First-principles data

With SevenNet-l3i5 (machine-learned potential), we obtain for Ta2NiAl3 in P63/mmc a bulk modulus K of 155 GPa.
Calculations on RbKCl2F2 in Cmcm with PBEsol yield a bulk modulus K of 22 GPa.